Formula; Symmetry; Functional; net magnetization [μB per atom]
CsTh₂S₆; Imm2, orthorhombic; r2SCAN+rVV10; 0.00
LiMnP₂; P6₃/mmc, hexagonal; DFT-r2SCAN; 0.00
YBe3Al; I-4m2; DFT-r2SCAN; 0.00
rutile magnesium difluoride; -; DFT-r2SCAN; 0.00